First-principles data

PtMnO₂ (space group R3̄m) (lattice parameters set to PtCoO₂ values) was studied in r²SCAN (remark: doubtful), where its average Fermi velocity equals 3.116 10⁵ m/s and its spin polarisation of the electronic states near the Fermi level equals 49.19 %.
In8N7Sb (space group P-4m2) was studied in optB88-vdW (remark: doubtful: it includes the strain energy of another functional's geometry), where its heat of formation equals 0.14 eV per atom.